Br2CdO2Sn2, substitutional nitrogen impurity at the oxygen site in a sheet, 10% N substitution by DFT (LDA) → total spin magnetic moment of the cell 1 μB, maximum site-projected spin moment 0.313 μB